transition-state theory on rev-vdW-DF2//r2SCAN+rVV10 predicts that the reaction O-H* + Hf(OtBu)4 → O-Hf(OtBu)3* + tBuOH (Hf(OtBu)4 = tetrakis(tert-butoxo)hafnium) at a full inhibitor layer of butylphosphonic acid (bound by BuPO3H2 + OH* → PC4H10O3* + H2O; 3.3 per nm²) on amorphous HfO2 with 6.7 OH per nm² (1.19 nm² cell, gas at 10 Pa) (remark: not checked against measurements; crowded by its periodic images; from a constrained structure, not a true saddle; one patch of a glass that a learned potential made; other bonds change too; the final products' energy is unknown; with estimated vibrations) has a log10 of the net turnover frequency in s⁻¹ at 150 °C, neglecting competing reactions of -85.3, a log10 of the net turnover frequency in s⁻¹ at 250 °C, neglecting competing reactions of -70.6 and a log10 of the net turnover frequency in s⁻¹ at 350 °C, neglecting competing reactions of -60.6. ωB97M-V//ωB97X-D3(BJ) gives the reactant adduct in the vapor-phase protolysis step TiCl$_4$ + N$_2$H$_4$ → Ti(NH$_2$NH)Cl$_3$ + HCl (total electron spin 0) (remark: not checked against measurements) a relative enthalpy ΔH at 298 K (isolated reactants taken as zero) of -74.7 kJ mol⁻¹. r2SCAN+rVV10 gives a vacuum-separated ZrO$_2$ (101) slab containing 10 cation planes and constructed from the non-centrosymmetric orthorhombic structure (space group Pca2_1) (polar axis: c, adsorbates: none, face labels: as-cut polarization) (remark: not checked against measurements; the film left that phase as it relaxed, and what it became depends on the search) an average bond distance in metal layer 7 counting from the positively polarised surface of 2.147 Å, an average bond distance in metal layer 8 counting from the positively polarised surface of 2.143 Å, an average bond distance in metal layer 9 counting from the positively polarised surface of 2.142 Å and an average bond distance in metal layer 10 counting from the positively polarised surface of 2.074 Å. transition-state theory on PBEsol with r2SCAN+rVV10's prefactor gives a single rhodium atom on the (100) face of copper (remark: the same calculation in r2SCAN+rVV10 missed its lab check on barriers) a hopping rate per path in the easiest direction at 25 °C of 0.00015 s⁻¹, a hopping rate per path in the easiest direction at 100 °C of 0.29 s⁻¹, a hopping rate per path in the easiest direction at 250 °C of 1700 s⁻¹ and a hopping rate per path in the easiest direction at 400 °C of 210000 s⁻¹. RPBE//rev-vdW-DF2 predicts that the reaction SiH3CH3* → CH3* + SiH3* on Ni/Si-terminated NiSi(111) (remark: the reactant is unbound in this method, so this means little) has an activation barrier relative to the adsorbed reactant of 1.51 eV. r2SCAN+rVV10 gives Hf(NMe2)4 adsorbed on bare Ir(111) (coverage 0.98 per nm², intact) (remark: this method missed its lab check) an adsorption energy E$_{ads}$ (negative = exothermic) of -4.11 eV. RPBE//rev-vdW-DF2 predicts that Mo(C$_6$H$_6$)$_2$* → Mo(C$_6$H$_6$)* + C$_6$H$_6$* on Mo(110) with 1.7 C$_6$H$_6$/nm² preadsorbed (lateral cell area: 1.75 nm²) (remark: the clean surface's value is doubtful; DFT didn't follow the whole path; it binds differently on the clean surface) has a transition-state energy relative to that on the clean surface, both referenced to the gas phase of 1.33 eV. HSE06 predicts that the complex formed by O-site F and Si-site P in alpha-quartz SiO$_2$ (P3$_2$21, trigonal) (charge +1, spin 1/2, about C1 symmetry, nucleus: O with 2 Si at 1.61 to 1.62 Å, 3.32 Å from the atom with the most spin) (remark: this charge is never the stable one) has a smallest-magnitude principal value of the ¹⁷O hyperfine tensor of -1.82 MHz, a ¹⁷O principal hyperfine coupling constant (middle by magnitude) of -1.87 MHz, a largest-magnitude principal value of the ¹⁷O hyperfine tensor of -5.09 MHz and a core correction A$_{1c}$ to the ¹⁷O Fermi-contact hyperfine coupling of 0.59 MHz. r2SCAN gives TaN (P-6m2, hexagonal) (structure type WC, shear plane (10-10), shear direction [-12-10], other σ$_{ij}$ = 0) a shear force per unit deformed area at 1.4% shear strain of 3.22 GPa, a shear force per unit deformed area at 3.5% shear strain of 8.33 GPa, a shear force per unit deformed area at 7% shear strain of 16.9 GPa, a shear force per unit deformed area at 10.5% shear strain of 24.7 GPa, a shear force per unit deformed area at 14% shear strain of 31.6 GPa and a shear force per unit deformed area at 17.5% shear strain of 37.2 GPa. HSE06 on r2SCAN+rVV10 geometries gives the polar Pca2₁ phase of ZrO$_2$ with 3.12 cat.% Gd and 3.12 cat.% Nb (fully relaxed at zero stress, one Zr$_{30}$GdNbO$_{64}$ special quasirandom structure, uniform switching path that exchanges the polar and spacer layers) (remark: the band's highest image may be no saddle; another path to the same state is lower; 4f levels left out) a calculated energy band gap (at the transition state) of 5.19 eV. r2SCAN+rVV10 gives polar o-phase HfO$_2$ with Zr on 75% of cation sites, the dopants occupying neighbouring cation planes one after another, perpendicular to the Pca2_1 c axis (crossing pathway (O through the cation planes, via Pbcm), uniform ferroelectric switching in a Zr$_{24}$Hf$_8$O$_{64}$ supercell at zero stress) a transition-state cell volume normalized per cation site of 32.82 Å^3 and a calculated energy band gap (at the transition state) of 4.58 eV. HSE06 predicts that an O vacancy near the interfaces of Hf$_{0.5}$Zr$_{0.5}$O$_2$ over SiO$_2$ on Si(001) (4.6 Å into the amorphous Hf0.5Zr0.5O2 from interface 2, the first interface of SiO2 with Hf0.5Zr0.5O2, total charge +1, reaction: H in the O vacancy → the vacancy + H on a nearby anion) (remark: one path at one site in one model; an end point may not be fully relaxed; more than one step, with one saddle converged; the path dips below its start; the reactants have a lower arrangement; not checked against measurements) has a ΔE‡ (forward) of 1.50 eV.